Simulation summary

scalar-relativistic Hartree-Fock run on an isolated pair of neutral Cl and As atoms, lowest electronic state found, relative to the separate atoms (remark: not checked against measurements) finished: pair interaction energy at an interatomic distance of 0.2 Å = 10494.3 eV, pair interaction energy at an interatomic distance of 0.25 Å = 6454.8 eV, pair interaction energy at an interatomic distance of 0.3 Å = 4173.9 eV, pair interaction energy at an interatomic distance of 0.35 Å = 2841.5 eV, pair interaction energy at an interatomic distance of 0.4 Å = 2027.3 eV, pair interaction energy at an interatomic distance of 0.45 Å = 1498.7 eV
scalar-relativistic CCSD(T) run on single gas-phase pair of neutral Li atoms, lowest electronic state found, relative to the separated-atom limit (remark: not checked against measurements) finished: pair interaction energy at an interatomic distance of 0.25 Å = 203.0 eV, pair interaction energy at an interatomic distance of 0.3 Å = 147.5 eV, pair interaction energy at an interatomic distance of 0.35 Å = 109.5 eV, pair interaction energy at an interatomic distance of 0.4 Å = 82.25 eV, pair interaction energy at an interatomic distance of 0.45 Å = 62.34 eV, pair interaction energy at an interatomic distance of 0.5 Å = 47.64 eV